Crystal	System	Method	Remark	Initial-state indium 1s core-electron binding energy minus its mean value in the film without defects [eV]	Initial-state ΔBE(In 1s) vs. the same atom without the defect [eV]
non-crystalline In–Ga–Zn oxide with [In]:[Ga]:[Zn] = 2:1:1	In atom (bonded to 6 O; 3.91 Å from the defect) at an O vacancy (charge 0; the missing O was bonded to 1 In, 1 Ga and 1 Zn; nearest metals Zn at 1.5 Å, Ga at 1.7 Å, In at 2.1 Å, Ga at 2.9 Å and Zn at 3.5 Å)	r2SCAN	not checked against measurements; a learned potential made the glass; with the core hole its sign may differ	-0.74	-0.14
amorphous InGaZnO4 of low density (5.24 g/cm³)	In atom (bonded to 5 O; 2.85 Å from the defect) at interstitial H (charge -1; as H on metal; nearest metals In at 1.8 Å, In at 2.9 Å, Zn at 3.3 Å, In at 3.4 Å and Zn at 3.5 Å)	r2SCAN	not checked against measurements; a learned potential made the glass; usually not the lowest form at this charge; without the cell's charged background, about 0.2 eV higher per unit of positive charge; with the core hole its sign may differ	-0.12	-0.20
non-crystalline In–Ga–Zn oxide with [In]:[Ga]:[Zn] = 10:1:1	In atom (bonded to 5 O; 3.88 Å from the defect) at an O vacancy (charge 0; the missing O was bonded to 3 In; nearest metals In at 1.3 Å, In at 1.9 Å, In at 2.5 Å, In at 3.6 Å and In at 3.6 Å)	r2SCAN	not checked against measurements; a learned potential made the glass; includes a lasting rearrangement of the glass; with the core hole its sign may differ	0.38	-0.06
amorphous In-Ga-Zn oxide (In:Ga:Zn = 3:1:1)	In atom (neighbours O at 2.00, 2.05, 2.08 and 2.14 Å; nearest metal Zn at 2.86 Å; 2.61 Å from the defect) at interstitial H (charge +1; as a hydroxyl; nearest metals In at 2.6 Å, In at 2.7 Å, In at 2.8 Å, Ga at 2.8 Å and In at 3.0 Å)	r2SCAN	not checked against measurements; a learned potential made the glass; without the cell's charged background, about 0.2 eV higher per unit of positive charge; with the core hole its sign may differ	0.32	0.46
amorphous oxide of In and Zn in the atomic ratio 1:2	In atom (bonded to 4 O; to 5 O without the defect; 2.15 Å from the defect) at an O vacancy (charge +2; the missing O was bonded to 4 In; nearest metals In at 2.1 Å, In at 2.2 Å, In at 2.4 Å, In at 2.8 Å and Zn at 3.0 Å)	r2SCAN	not checked against measurements; a learned potential made the glass; includes a lasting rearrangement of the glass; without the cell's charged background, about 0.2 eV higher per unit of positive charge; with the core hole its sign may differ	0.62	0.19
amorphous oxide of In and Ga in the atomic ratio 3:1	In atom (bonded to 6 O; 2.82 Å from the defect) at interstitial H (charge +1; as a hydroxyl; nearest metals In at 2.6 Å, In at 2.6 Å, Ga at 2.8 Å, In at 2.8 Å and In at 3.2 Å)	r2SCAN	not checked against measurements; a learned potential made the glass; includes a lasting rearrangement of the glass; without the cell's charged background, about 0.2 eV higher per unit of positive charge; with the core hole its sign may differ	0.09	-0.17
amorphous In-Ga-Zn oxide (In:Ga:Zn = 3:2:1)	In atom (bonded to 4 O; to 5 O without the defect; 2.53 Å from the defect) at an O vacancy (charge +2; the missing O was bonded to 3 In and 1 Ga; nearest metals In at 2.1 Å, In at 2.5 Å, In at 2.5 Å, Ga at 2.8 Å and Ga at 3.7 Å)	r2SCAN	not checked against measurements; a learned potential made the glass; without the cell's charged background, about 0.2 eV higher per unit of positive charge; with the core hole its sign may differ	0.44	0.10
amorphous In2O3 (a-In2O3)	In atom (bonded to 6 O; 3.67 Å from the defect) at interstitial H (charge -1; as H on metal; nearest metals In at 1.9 Å, In at 2.0 Å, In at 2.8 Å, In at 2.8 Å and In at 3.3 Å)	r2SCAN	not checked against measurements; a learned potential made the glass; usually not the lowest form at this charge; without the cell's charged background, about 0.2 eV higher per unit of positive charge; with the core hole its sign may differ	-0.46	-0.08